Within r2SCAN on r2SCAN+rVV10 geometries, an isolated slab with 8 metal-atom layers built from bulk ferroelectric Pca21 HfO2 in the (101) orientation (unpassivated film, in-plane lattice biaxially strained by -3%, c is the polar axis, surface names follow its pre-relaxation polarization) (remark: not checked against measurements) is found to have an energy of the equally strained parent crystal relative to the unstrained bulk monoclinic (P21/c) phase of 157.5 meV per cation.

an isolated slab with 8 metal-atom layers built from bulk ferroelectric Pca21 ZrO2 in the (101) orientation (polar direction c, strained +1.5% along both in-plane directions, no surface passivation) was studied in HSE06 on r2SCAN+rVV10 geometries (remark: not checked against measurements), where its energy of the equally strained parent crystal relative to the unstrained bulk monoclinic (P21/c) phase equals 81.5 meV per cation.

Within r2SCAN on r2SCAN+rVV10 geometries, an antipolar Pbca Hf0.5Zr0.5O2 (010) slab in vacuum (6 cation layers) (layered order with alternate Hf and Zr planes, 10.0 × 5.2 × 5.1 Å reference cell for indices, +3% biaxial lattice strain, no surface passivation) (remark: not checked against measurements) is found to have an energy of the equally strained parent crystal relative to the unstrained bulk monoclinic (P21/c) phase of 105.8 meV per cation.